DFT results

r²SCAN run on MnIr0.25Ga0.75 (space group P4/mmm), random alloy finished: mean nearest neighbour distances (Mn–Ir) = 2.70 Å, mean nearest neighbour distances (Mn–Ga) = 2.70 Å, mean nearest neighbour distances (Ir–Ir) = 2.82 Å, mean nearest neighbour distances (Ir–Ga) = 2.73 Å, mean nearest neighbour distances (Ga–Ga) = 2.83 Å